First-principles data

Q: What does DFT-PBEsol give for Pt on the Ni site (8-fold site) in CaCu5-type YbNi₅ (1 in 30)?
A: The lattice constant a is 4.819 Å, the lattice constant c is 3.897 Å, the mean distance from the doped site to its 8 nearest neighbours is 2.484 Å and the change in volume per atom is 1.279 %.

Q: What does DFT-PBEsol give for Rb₂SnZn₂Te₄ (rubidium tin zinc telluride) (P1̄, no. 2)?
A: The lattice constant a is 4.443 Å, the lattice constant b is 8.542 Å and the lattice constant c is 8.610 Å.